Calculated properties

CsRbMnHgF6 [F-43m, No. 216] | DFT (PBE) (remark: doubtful: the cell and its end members may not have kept one structure) | enthalpy of mixing ΔH_mix from the Fm-3m end members Rb2MnHgF6 and Cs2MnHgF6 1.170 meV/atom